{"formula": "PdSnTe2", "sg": "P21/m", "xc": "GGA-PBEsol", "mean distance from Sn to its 6 nearest neighbours [Å]": 3.021}